Computed values

When an N dangling bond (backed by two Si and one Al) with added H near the interface of Si3N4 on the polar faces of Al0.25Ga0.75N (1.1 Å into the amorphous Si3N4 from interface 1, the metal face, (0001), of Al0.25Ga0.75N against Si3N4) is calculated with HISS (remark: one site in one model; shallow levels aren't counted; a lower structure may be missing), the thermodynamically stable charge state for all Fermi levels in the Al0.25Ga0.75N gap is 0.00 e.